Computed values

compound & symmetry & case & theory & remark & change in work function (Φ − Φ$_{clean}$) [eV] \\
\hline
Rh & Fm-3m & solute Cu on the (111) surface, unreconstructed, with the B step (close-packed, with a triangular microfacet), on the vicinal (332) surface with terraces 12.3 Å wide, one Cu per 8.0 Å of step, with Cu attached to the step as an adatom & GGA-PBEsol & converged only to about 0.04 eV & 0.03 \\
tungsten & Im$\bar{3}$m, cubic & indium as a solute on the (110) face, unreconstructed, with the step along [1-11], on the vicinal (5 4 -1) surface with terraces 11.6 Å wide, one In per 8.2 Å of step, with In attached to the step as an adatom & GGA-PBEsol & converged only to about 0.04 eV & -0.03 \\
copper & Fm$\bar{3}$m, cubic & gallium as a solute on the (111) face, unreconstructed, with the B step (close-packed, with a triangular microfacet), on the vicinal (332) surface with terraces 11.7 Å wide, one Ga per 7.6 Å of step, with Ga as an adatom on the terrace, in an fcc hollow & GGA-PBEsol & converged only to about 0.04 eV & -0.22 \\
iridium & Fm$\bar{3}$m, cubic & atomic H adsorbate on the (111)-oriented surface, unreconstructed, with the B step (close-packed, with a triangular microfacet), on the vicinal (332) surface with terraces 12.5 Å wide, one H per 8.1 Å of step, with H at the step, bonded to 1 Ir of the step's edge & GGA-PBEsol & converged only to about 0.04 eV & 0.06 \\
aluminum & Fm$\bar{3}$m, cubic & silver as a solute on the (111) face, unreconstructed, with the B step (close-packed, with a triangular microfacet), on the vicinal (332) surface with terraces 13.1 Å wide, one Ag per 8.5 Å of step, with Ag as an adatom on the terrace, in an fcc hollow & GGA-PBEsol & converged only to about 0.04 eV & -0.15 \\
ruthenium & P6$_3$/mmc, hexagonal & cobalt as a solute on the (0001) face, unreconstructed, with the B step (close-packed, with a triangular microfacet), on the vicinal (01-19) surface with terraces 10.5 Å wide on average, between A and B steps in turn, one Co per 8.1 Å of step, with Co attached to the step as an adatom & GGA-PBEsol & converged only to about 0.04 eV & -0.02 \\